Task: estimate the r²SCAN+rVV10 result for Sn3AgSe6 in R3.
Answer: maximum ρλ over the transport axes 81.2 ×10⁻¹⁶ Ω m²

Task: estimate the r2SCAN result for Al2AgLa in Cmcm.
Answer: maximum ρλ over the transport axes 23.9 ×10⁻¹⁶ Ω m²

Task: estimate the r²SCAN+rVV10 result for GaMgBa2 in R3m.
Answer: maximum ρλ over the transport axes 410 ×10⁻¹⁶ Ω m²

Task: estimate the r2SCAN result for Sn5Ir3Sr2 in Ibam.
Answer: maximum ρλ over the transport axes 40.2 ×10⁻¹⁶ Ω m²

Q: What does r2SCAN give for Zn3Zr5Mg in P6_3/mcm?
A: The maximum ρλ over the transport axes is 60.8 ×10⁻¹⁶ Ω m².

Task: estimate the r2SCAN result for Ge14Si15P3 in P1.
Answer: maximum ρλ over the transport axes 116 ×10⁻¹⁶ Ω m²

Q: What does r2SCAN give for RuNi2La3 in P4/mmm?
A: The maximum ρλ over the transport axes is 17.8 ×10⁻¹⁶ Ω m².

Q: What does r2SCAN give for PdCo3 in I4/mmm?
A: The maximum ρλ over the transport axes is 8.31 ×10⁻¹⁶ Ω m² and the degree of transport spin polarisation is 54 %.